First-principles data

At the MS-B86bl level, a film, in (110) orientation, of Zr$_2$NbIn (≈12-Å-thick layer) shows a density of states within about 0.2 eV of the Fermi level of 1.127 states/eV per atom.